DFT results

beta-germanium nitride(0001) surface (P63/m, hexagonal), t_film = 4.7 Å
functional: DFT (PBE)
electron affinity: 5.77 eV

HfNbN2 (P-6m2, hexagonal)
functional: PET-OMAD-S (machine-learned potential)
elastic constant C44: 126.7 GPa
Poisson's ratio (Hill average): 0.276
longitudinal speed of sound in a polycrystal: 6.270 km/s
transverse speed of sound in a polycrystal: 3.486 km/s
elastic Debye temperature: 521.6 K